Computed values

Within r2SCAN+rVV10, tetragonal BeSrI₄ (I4₁/a) is found to have a theoretical band gap of 3.58 eV.

cubic RuAcH₃ (Pm3̄m) was studied in r2SCAN, where its mean atomic volume equals 11.7 Å³/atom.

Within r2SCAN, orthorhombic boron nitride (BN) (Imm2) is found to have an optical dielectric constant of 3.36. As measured, BN (zincblende, F-43m) has an electronic permittivity of 4.5.

Within r2SCAN, KLa2PaO6 (P-3m1) is found to have a density ρ of 6.64 g/cc, an E_hull (compound itself excluded from the hull) of 17 meV/atom and a cohesive energy (E_coh) of 6.74 eV/atom.

Within a learned potential, Reuss's bound at 300 K, on a structure that the potential relaxed and DFT didn't, cubic Mg₃CaK₄F₁₂ (Im3̄m) is found to have a Reuss-averaged bulk modulus BR at 300 K (ML potential) of 67.3 GPa.

Within PBE, for the best-conducting or the mean polarisation, hexagonal Ru₂Y (P6₃/mmc) (wavelength: 250, thickness: 10) is found to have an Epl of the lowest plasmon mode (best-conducting or average polarization) of 9.53 eV.

tetragonal SnTiTe (P4/nmm) was studied in r2SCAN+rVV10, where its mean atomic volume equals 22.3 Å³/atom.

Within HSE06, rhombohedral CaB₂S₄ (R3̄) is found to have a ΔHf of -0.96 eV/atom.